RuO(OH) adsorbed on Ru/Si-terminated CsCl-type RuSi(110) was studied in optB88-vdW//rev-vdW-DF2 (remark: the same calculation in rev-vdW-DF2 missed its lab check), where its formation energy (against Ru(s), H2O(g) and H2(g)) equals 0.98 eV.
Within r2SCAN+rVV10//rev-vdW-DF2, Ta(CH3NCH2)(N(CH3)2)4 adsorbed on Al-terminated Al3Ta(110) (remark: the same calculation in rev-vdW-DF2 missed its lab check) is found to have a formation energy (against Ta(s), CH4(g), NH3(g) and H2(g)) of 8.69 eV.
Within HSE06, O_i in a-In₂O₃ (at a site where it rests at charge 0 as a peroxide ion, with O bonded to In at 2.16 Å, In at 2.22 Å, and O bonded to In at 2.11 Å, In at 2.33 Å, In at 2.53 Å, Fermi level at the conduction band minimum, against ½O2) (remark: a learned potential made the glass; not checked against measurements, and a related check on crystals missed; a single hole may be bound too weakly; one site in one model) is found to have a formation energy (charge -1) of 0.91 eV.
Within RPBE//rev-vdW-DF2, NH₂ adsorbed on NH-precovered Ir(111) with 3.9 NH per nm² (simulation cell of 1.03 nm² in the surface plane) (remark: the same calculation in rev-vdW-DF2 missed its lab check on clean surfaces; the layer has a lower arrangement that the search missed; the search may have missed a lower arrangement of the layer) is found to have a formation energy (against NH3(g) and H2(g)) of 0.50 eV and a change in adsorption energy from the clean surface (positive if weaker) of 0.43 eV.
Within optB88-vdW//rev-vdW-DF2, CH3N adsorbed on Al-terminated θ-CuAl2(001) (remark: the same calculation in rev-vdW-DF2 missed its lab check) is found to have a formation energy (against CH4(g), NH3(g) and H2(g)) of -0.51 eV.
Ta((CH3)3CN)(N(CH3)2) adsorbed on Si-terminated TaSi2(10-12) was studied in optB88-vdW//rev-vdW-DF2 (remark: the same calculation in rev-vdW-DF2 missed its lab check), where its formation energy (against Ta(s), CH4(g), NH3(g) and H2(g)) equals 1.82 eV.
a-InGaZnO (In:Ga:Zn = 2:1:3) with one O atom replaced by N (site: O, original coordination: 2 Zn (1.94, 1.97 Å) + 2 In (2.12, 2.27 Å), Fermi level: CBM, reference states: ½N₂ and ½O₂) was studied in HSE06 (remark: a learned potential made the glass; not checked against measurements, and a related check on crystals missed; a single hole may be bound too weakly; one site in one model), where its formation energy (charge 0) equals 4.87 eV.
Within optB88-vdW//rev-vdW-DF2, AlH(N(CH3)2) adsorbed on Al-terminated γ-TiAl(110) (remark: the same calculation in rev-vdW-DF2 missed its lab check) is found to have a formation energy (against Al(s), CH4(g), NH3(g) and H2(g)) of 0.05 eV.
O interstitial in amorphous In-Ga-Zn-O (In:Ga:Zn = 1:1:2) (where the defect of charge 0 is a peroxide species, first O coordinated to Ga at 1.96 Å and Zn at 2.06 Å, second to Ga at 1.88 Å and Zn at 1.93 Å, EF at the bottom of the conduction band, with respect to 1/2 O₂) was studied in HSE06 (remark: a learned potential made the glass; not checked against measurements, and a related check on crystals missed; one site in one model), where its formation energy (charge 0) equals 1.10 eV and its formation energy (charge -2) equals -1.69 eV.
cyclo[C(CH(CH₂)₂)CCHC(CH₃)(O)CCH]/Ru(10-15) adsorption system was studied in r2SCAN+rVV10//rev-vdW-DF2 (remark: the same calculation in rev-vdW-DF2 missed its lab check), where its formation energy (against CH4(g), H2O(g) and H2(g)) equals 9.35 eV.
Zn(acac) adsorbed on Rh(111) (acac: acetylacetonate) was studied in r2SCAN+rVV10//rev-vdW-DF2 (remark: the same calculation in rev-vdW-DF2 missed its lab check; the slab's lower magnetic state isn't used), where its formation energy (against Zn(s), CH4(g), H2O(g) and H2(g)) equals 3.83 eV.
Within r2SCAN+rVV10//rev-vdW-DF2, Mo(321) with adsorbed CH₃CO (remark: the same calculation in rev-vdW-DF2 missed its lab check) is found to have a formation energy (against CH4(g), H2O(g) and H2(g)) of 0.66 eV.
Within rev-vdW-DF2, Cu(111) with adsorbed CH₃NC(CH₃)(O)NCH₃ (remark: this method missed its lab check) is found to have a formation energy (against CH4(g), NH3(g), H2O(g) and H2(g)) of 5.62 eV.
CH₃NC(CH₂)NCH₂ adsorbed on Si-terminated MnP-type RhSi(011) (axes b < a < c) was studied in rev-vdW-DF2 (remark: this method missed its lab check), where its formation energy (against CH4(g), NH3(g) and H2(g)) equals 4.32 eV.
Within r2SCAN+rVV10//rev-vdW-DF2, surface-bound SiBrI₂ on (10-11)-oriented hexagonal MoSi₂ with silicon termination (remark: the same calculation in rev-vdW-DF2 missed its lab check; the surface itself rearranges) is found to have a formation energy (against HBr(g), SiH4(g), HI(g) and H2(g)) of -3.54 eV.
Within rev-vdW-DF2, AlH(CH₃) adsorbed on an aluminum-terminated RuAl(100) slab precovered with 22.3 ruthenium atoms per nm² (simulation cell of 1.07 nm² in the surface plane) (remark: this method missed its lab check on clean surfaces; a bond is so stretched that an adsorbate may be little more than its pieces; the program warned about an electronic state; the layer is metastable) is found to have a formation energy (against Al(s) and CH4(g)) of -2.66 eV and a change in adsorption energy from the clean surface (positive if weaker) of -2.85 eV.